{"formula": "CHfNV", "sg": "I4₁md, #109", "xc": "HSE06", "density of states N(E) averaged over approximately EF ± 0.2 eV [states/eV per atom]": 0.396}
{"formula": "Au₂BaMgZn₂", "sg": "P3̄m1, #164", "case": "in the BaMgAu₂Al₂ lattice", "xc": "PBEsol", "density of states N(E) averaged over approximately EF ± 0.2 eV [states/eV per atom]": 0.529, "direction-averaged ωp [eV]": 5.259, "intraband plasma energy for polarisation parallel to the basal plane [eV]": 6.249, "orientationally averaged ρλ figure of merit [10⁻¹⁶ Ω m²]": 13.63, "ab-plane ρ × λ [10⁻¹⁶ Ω m²]": 10.03}
{"formula": "Lu₂Mn₃NiSn₄", "sg": "C222, #21", "case": "in the Lu₂Mn₃NiGe₄ lattice", "xc": "LDA", "density of states N(E) averaged over approximately EF ± 0.2 eV [states/eV per atom]": 0.604, "spin polarization around the Fermi energy [%]": -6.55, "largest single-site spin moment (m_max) [μB]": 1.776}
{"formula": "IrSn₂", "sg": "Fm3̄m, #225", "xc": "PBEsol", "density of states N(E) averaged over approximately EF ± 0.2 eV [states/eV per atom]": 0.441, "Fermi-surface average of vF [10⁵ m/s]": 7.568}
{"formula": "CoNbTa", "sg": "Fmmm, #69", "xc": "LDA (VWN)", "density of states N(E) averaged over approximately EF ± 0.2 eV [states/eV per atom]": 0.882}
{"formula": "Se₆TiVZr", "sg": "R3, #146", "xc": "r²SCAN", "density of states N(E) averaged over approximately EF ± 0.2 eV [states/eV per atom]": 0.377, "spin polarization around the Fermi energy [%]": 69.35, "largest single-site spin moment (m_max) [μB]": 1.431}
{"formula": "SSc₂", "sg": "P6₃/mmc, #194", "xc": "r²SCAN+rVV10", "density of states N(E) averaged over approximately EF ± 0.2 eV [states/eV per atom]": 1.610}
{"formula": "Au₂Mg₃Sc₂Zn", "sg": "P4̄m2, #115", "xc": "r²SCAN+SOC", "density of states N(E) averaged over approximately EF ± 0.2 eV [states/eV per atom]": 0.458}